DFT results

Compound  Symmetry  Functional  Remark  Top optical phonon [cm-1]
NaLuO2  R-3m  PBE  without LO-TO splitting  485